Computed values

Within transition-state theory on ωB97M-V//r²SCAN+rVV10, the reaction Mo(CO)6 → Mo(CO)5* + CO at a full inhibitor layer of 1,2,4-triazole (bound by triazole + OH* → C2H2N3* + H2O; 3.4 per nm²), less one molecule per cell, on a-SiO2 with an OH site density of 4.1 sites/nm² (1.45 nm² periodic slab, gas held at 10 Pa) (remark: not checked against measurements; one patch of a glass that a learned potential made; the slab has a lower form; with estimated vibrations) is found to have a log₁₀ of the net reaction rate per surface site (s⁻¹) at 150 °C, side reactions ignored of -12.0, a log₁₀ of the net reaction rate per surface site (s⁻¹) at 250 °C, side reactions ignored of -9.8 and a log₁₀ of the net reaction rate per surface site (s⁻¹) at 350 °C, side reactions ignored of -8.2.
Within HSE06 on r²SCAN geometries, an O atom (bonded to 2 In and 2 Zn; 2.81 Å from the defect) at an O vacancy holding one H (charge -1; as H on metal; the missing O was bonded to 2 In and 1 Zn; nearest metals In at 1.8 Å, In at 1.8 Å, Zn at 2.0 Å, Ga at 3.0 Å and Ga at 3.4 Å) in amorphous InGaZnO4 (cooled at 3 K/ps) (remark: such values missed their lab check; a learned potential made the glass; metals trap two of the electrons, and in HSE06 such forms are almost never as stable as charge +1) is found to have a ¹⁷O NMR quadrupolar coupling parameter C_Q of 1.93 MHz.
A Hf atom (in C6H17HfN2; bonded to H and 2 N, and to 2 O of the surface) of the adsorbed product of the step O-Hf(NEtMe)3* → O-HfH(NEtMe)2* + MeN=CHMe (earlier: Hf(NEtMe)4 binds at O-H and loses NEtMe as HNEtMe) on hydroxyl-covered monoclinic HfO2(-111) with OH densities of 2.3 nm⁻² (terminal) and 2.3 nm⁻² (bridging) (adsorbate coverage of 0.76 per nm²) was studied in PBEsol ΔSCF on r²SCAN+rVV10 geometries (remark: its lab check passed, but had no case like this; its calibration, in a metal, may not carry over; the product may have lower forms; less sure for a transition metal in a compound), where its Hf 4f7/2 XPS peak position on a binding-energy scale zeroed at the adsorbate-free surface's vacuum level and calibrated with one measured line equals 20.25 eV.
Within ωB97M-V with measured sublimation enthalpies, RuO4(g) + 4 CH3CH(CH3)OH(g) → Ru(s) + 4 CH3C(CH3)O(g) + 4 H2O(g) (remark: this method missed its lab check) is found to have a change in enthalpy on reaction, ΔH, at 298 K of -7.29 eV.